## CaAgF3 (#161), neutral Ag-on-Ca antisite, 30-atom supercell
HSE06 hybrid DFT results
computed largest energy gap near the Fermi level: 2.033 eV
computed E_LUMO − E_HOMO: 1.858 eV
net μ_spin per cell: 1 μB
maximum site-projected spin moment: 0.647 μB

## WMo2Si6 (#69), (001) surface, 13.6 Å thick film
r2SCAN+SOC results
surface energy σ: 2.29 J m-2

## FePdNi2N (P4/mmm), Mn substituting for Fe, 1 in 6
r2SCAN meta-GGA results
mean density of states in a window of roughly ±0.4 eV centred on EF: 0.703 states/eV per atom
spin polarisation of the electronic states near the Fermi level: -55.52 %
net μ_spin per cell: 26.85 μB
maximum site-projected spin moment: 3.474 μB

## Hf4MoPd (#123), (101) surface, 9.4 Å thick film
rev-vdW-DF2 results
work function φ: 3.51 eV